DFT results

| compound | functional | remark | migration energy of the Nb self-interstitial atom (SIA) in the [11̄0] direction [eV] |
|---|---|---|---|
| Nb self-diffusion along the Σ3 (112)[1-10] symmetric tilt grain boundary in bcc Nb | GGA-PBEsol | the same calculation in r2SCAN missed its lab check; may depend on the cell's width | 1.05 |